- Mn$_{8}$Cu$_{3}$Ga$_{5}$ (P4/mmm), (110)-oriented surface: DFT (r2SCAN) surface energy 1.50 J/m²